r2SCAN predicts that intermetallic NbCd₃ (space group #221) has a ΔHf of 0.11 eV per atom.
MS-B86bl gives Cd2Hg4Se3Te3 (space group P3m1) a ΔHf of -0.29 eV per atom.
HSE06 gives intermetallic Sc₂Ag (space group #139) (remark: doubtful: it includes the strain energy of another functional's geometry) a ΔHf of -0.15 eV per atom.
r2SCAN gives CaAg2Al (space group P63/mmc) a ΔHf of -0.27 eV per atom.
PBEsol predicts that HfPSe (space group Immm) has a ΔHf of -1.19 eV per atom.
PET-MAD-S 1.6 (machine-learned potential) gives intermetallic CaYAg₂Sn₂ (space group #164) a ΔHf of -0.58 eV per atom.
r2SCAN gives Rb₂TlGaCl₆ (rubidium thallium gallium chloride) (space group #123) a ΔHf of -1.50 eV per atom.
RPA@PBEsol gives intermetallic LiNi₅ (space group #189) (remark: doubtful: it includes the strain energy of another functional's geometry) a ΔHf of 0.01 eV per atom.
HSE06 predicts that intermetallic Co₃Pd₅ (space group #123) (remark: doubtful: it includes the strain energy of another functional's geometry) has a ΔHf of -0.31 eV per atom.
PBEsol gives MoMnCo6 (space group P-6m2) (remark: doubtful) a ΔHf of -0.02 eV per atom.
LDA predicts that C₆H₁₁NO₅ (space group #1) (remark: doubtful: it includes the strain energy of another functional's geometry) has a ΔHf of -0.71 eV per atom.
PBEsol gives intermetallic Hf₂Mn₄Al₃ (space group #164) a ΔHf of -0.26 eV per atom.